Calculated properties

1. Cu2Al2Te3S (C2): DFT (r2SCAN) density 4.98 g/cm³, energy above competing phases 34 meV/atom, cohesive energy 3.62 eV/atom